Within r2SCAN, the (010) surface of Ba3SrGe2 (space group Pmc21) (remark: on (010), N next to Ba, H to Ba and Ge) is found to have a dissociation barrier of adsorbed NH3 (r2SCAN) of 0.50 eV and a TS energy for NH3 bond scission calculated with the r2SCAN meta-GGA of -0.09 eV.
Within r2SCAN, a (10-1)-oriented surface of tau1-Fe3Al3Si2 (remark: on (10−1), N next to Al, H to Fe) is found to have a dissociation barrier of adsorbed NH3 (r2SCAN) of 1.03 eV and a TS energy for NH3 bond scission calculated with the r2SCAN meta-GGA of -0.29 eV.
The (310) surface of CaY4GaS4 (space group I4/m) was studied in r2SCAN (remark: on (310), N next to Y, H to Ga and Y), where its dissociation barrier of adsorbed NH3 (r2SCAN) equals 0.82 eV and its TS energy for NH3 bond scission calculated with the r2SCAN meta-GGA equals -0.14 eV.
The (10-10) surface of Y4GaTe3 (space group P63/mmc) was studied in r2SCAN (remark: on (10−10), N next to Y, H to Ga and Y), where its dissociation barrier of adsorbed NH3 (r2SCAN) equals 1.06 eV and its TS energy for NH3 bond scission calculated with the r2SCAN meta-GGA equals -0.14 eV.